crystal & space group & theory & electron band mass [m_e] \\
\hline
KMg3CdP3 & Pmm2 & HSE06 & 0.39 \\